Calculated properties

r2SCAN run on cubic LaNiH3 in Pm-3m finished: net spin moment = 0.00 Bohr magnetons per atom
a fit to the RPA's screening (on r2SCAN's bands) run on tetragonal K2AuScI6 in P4/mmm finished: range-separation parameter = 1.10 Å⁻¹
PBE run on trigonal Cu2MgTe2 in P-3m1 finished: ΔH_f = -0.28 eV per atom
HSE06 run on Cs2ZrO2F2 in I4/mmm finished: calculated smallest direct band-gap energy E_g,dir = 5.15 eV
r2SCAN run on tetragonal KSrBi in P4/nmm finished: electronic contribution to the dielectric constant = 6.10
r2SCAN, of the electrons alone, at long wavelengths run on monoclinic AgPbO2 in C2/m finished: refr. index = 2.597, optical birefringence = 0.543
a model fitted to full electron-phonon transport (PBEsol, on bands fitted to HSE06's, with spin-orbit coupling) run on cubic AlSb (aluminum antimonide) in F-43m, carriers: holes finished: optimal orientation-averaged p-type S²σ from a model fitted to full e-ph matrix elements = 24 μW/(cm K²)
r2SCAN+rVV10 run on LaThBeSi3 in Fmmm finished: ΔH_f = -0.70 eV per atom
HSE06 run on orthorhombic LiBiTe2 in Fdd2 finished: calculated smallest direct band-gap energy E_g,dir = 1.11 eV
r2SCAN run on K3TaS4 in I-43m finished: ΔH_f = -1.46 eV per atom
time-dependent LDA run on rhombohedral Li5S2Cl in R3m finished: main EELS peak energy (TDDFT) = 17.2 eV
r2SCAN+rVV10 run on orthorhombic Nb2SeSI2 in Imm2 finished: ρ = 5.88 g/cm^3, cohesion energy = 4.68 eV per atom